Simulation summary

Q: What does vdW-DF give for ordered Sn0.2Si0.3Ge0.5 (space group I-4m2) ((001) in-plane biaxial strain of +1.2%) (remark: doubtful)?
A: The energy relative to the unstrained structure is 2.276 meV per atom.

Q: What does PBE+D3(BJ) give for AlB3N3P (space group Pmm2)?
A: The computed lowest direct bandgap is 1.572 eV.

Task: estimate the PET-OMat-S (machine-learned potential) result for NbSiC2 (space group P63mc).
Answer: elastic constant C44 42.09 GPa

Q: What does LDA give for MoCo3Si8 (space group Cmmm)?
A: The mass per unit volume is 5.239 g/cm³, the mean nearest-neighbour distance is 2.294 angstrom, the a-axis lattice constant is 7.390 angstrom, the lattice constant b is 11.75 angstrom, the length of lattice vector c is 3.631 angstrom and the avg. NN distance at the Mo site (8 neighbors) is 2.485 angstrom.

Task: estimate the PET-MAD-S 1.6 (machine-learned potential) result for TiCoSi4 (space group F222) (P = 20 GPa).
Answer: V/N 11.4 Å^3/atom

Task: estimate the r2SCAN result for VNb2TaC4 (space group R3m) (+1.5% uniaxial strain along [0001]).
Answer: average DOS within approximately ±0.2 eV of the Fermi level 0.391 states/eV per atom

Q: What does PBE+U give for TiSiO4 (space group Cmmm)?
A: The computed VBM–CBM gap is 1.45 eV.

Q: What does vdW-DF-cx give for IrNiGe2 (space group P21/m)?
A: The computed VBM–CBM gap is 0.00 eV.

Task: estimate the AM05 result for Sn2HgSeTe2 (space group P3m1).
Answer: average DOS within approximately ±0.2 eV of the Fermi level 0.423 states/eV per atom

Task: estimate the RPBE result for zinc-blende InP (space group F-43m) (ε_biax = +2.4% in the (001) plane, all other strains zero).
Answer: computed lowest direct bandgap 0.438 eV
In the lab, unstrained InP (sphalerite, F-43m) shows a band gap of 1.35 eV (at Γ).

Task: estimate the r2SCAN result for Pb3ZrPtSe7 (space group I4mm).
Answer: average DOS within approximately ±0.4 eV of the Fermi level 0.298 states/eV per atom

Task: estimate the PBE result for high quartz (SiO2) (ε_[1-100] = -3%, uniaxial).
Answer: hole effective mass mh* harmonically averaged over directions 2.323 m_0

Task: estimate the PBEsol result for fluorite-type SnO2 (space group Fm-3m) (remark: doubtful: the gap is so narrow that the bands may be crossed or inverted).
Answer: computed VBM–CBM gap 0.11 eV
As measured, SnO2 (tetragonal) has a band gap of 3.6 eV (bulk value).

Q: What does PBEsol give for alpha-CuAlCl4?
A: The static dielectric constant κ is 4.6.

Task: estimate the PET-OMat-S (machine-learned potential) result for YScN2 (space group C2/m) (C2/m order).
Answer: V/N 13.2 Å^3/atom

Task: estimate the PBE+D3(BJ) result for GaSe (space group P63/mmc).
Answer: average DOS within approximately ±0.2 eV of the Fermi level 0.280 states/eV per atom and average vF 8.751 10⁵ m/s

Q: What does PET-OMAD-S (machine-learned potential) give for K6Cl5I (space group Cmmm) (remark: without LO-TO splitting)?
A: The highest Γ-point phonon frequency is 184 1/cm.

Task: estimate the SevenNet-0 (machine-learned potential) result for MnFe2CoB2 (space group Cm).
Answer: V/N 8.9 Å^3/atom

Q: What does PBE give for GeSi2 (space group C2/c) ((001) in-plane biaxial strain of -1.2%)?
A: The maximum distance from Si to its first-shell neighbors is 2.433 angstrom and the perpendicular strain ε⊥ along the (001) normal is 0.381 %.

Q: What does LDA give for ZrTiN2 (space group R-3m) (+2% biaxial strain in the (0001) plane)?
A: The a-axis lattice constant is 3.150 angstrom, the length of lattice vector c is 14.83 angstrom, the mass per unit volume is 6.534 g/cm³, the mean nearest-neighbour distance is 2.178 angstrom, the shortest Ti–neighbor distance in the first coordination shell is 2.156 angstrom and the maximum distance from Ti to its first-shell neighbors is 2.156 angstrom.

Task: estimate the PBE0@PBE result for Zn2InGaAl2O8 (space group Pm).
Answer: computed lowest direct bandgap 4.405 eV

Q: What does SevenNet-0 (machine-learned potential) give for BaIn2SiGe (space group I4mm)?
A: The bulk modulus B is 39 GPa.

Q: What does PET-MAD-S 1.6 (machine-learned potential) give for W2MoO9 (space group Cmmm) (ε_[001] = +1.6%, uniaxial)?
A: The V/N is 15.1 Å^3/atom.

Q: What does PET-OMat-S (machine-learned potential) give for Ti4Co7Ge6 (space group Im-3m)?
A: The enthalpy of formation is -0.50 eV per atom.

Q: What does MACE-MPA-0 (machine-learned potential) give for BaSrHfTiO6 (space group Pmmm) (ε_[001] = -0.75%, uniaxial)?
A: The V/N is 13.5 Å^3/atom.

Task: estimate the PBEsol result for Al6N5Sb (space group P3m1).
Answer: enthalpy of formation -1.17 eV per atom

Task: estimate the vdW-DF2 result for a 2D form of CdNi2Cl6 (in the unit cell of MnNi2Cl6).
Answer: maximum atom-resolved spin moment 1.477 μ_B

Q: What does PET-OMat-S (machine-learned potential) give for Bi2RuFeO6 (space group R3) (remark: without LO-TO splitting)?
A: The highest Γ-point phonon frequency is 609 1/cm.

Task: estimate the PBEsol result for KGaSe2 (space group I-42d) (remark: without LO-TO splitting).
Answer: highest Γ-point phonon frequency 253 1/cm

Task: estimate the PET-MAD-S 1.6 (machine-learned potential) result for ordered Sn0.25Si0.25Ge0.5 (space group I-42d) ((001) in-plane biaxial strain of -3%).
Answer: V/N 23.9 Å^3/atom

Q: What does MACE-MPA-0 (machine-learned potential) give for Sr2RuSnO6 (space group P4/mmm)?
A: The bulk modulus B is 152 GPa.

Q: What does PBE give for VCoAg (space group Imm2) (ε_biax = +3% in the (001) plane, all other strains zero) (remark: doubtful)?
A: The average DOS within approximately ±0.2 eV of the Fermi level is 0.976 states/eV per atom, the average vF is 1.818 10⁵ m/s, the energy relative to the unstrained structure is 26.40 meV per atom and the average in-plane normal stress (+ tensile, − compressive) is 9.598 GPa.